Sc2Zr2MoTc7 in R3m by a calculation of the electrons' pair interaction (RPA screening on LDA's bands, with Morel-Anderson retardation) → Coulomb repulsion μ* for phonons of 25 meV 0.12
intermetallic Zn$_{8}$Al in R$\bar{3}$m by a calculation of the electrons' pair interaction (RPA screening on LDA's bands, with Morel-Anderson retardation) → Coulomb repulsion μ* for phonons of 25 meV 0.08